Computed values

At the PBEsol level, Si: silicon with 3 O and 1 Si added, structure f0bc7c shows an energy from the start of -0.55 eV.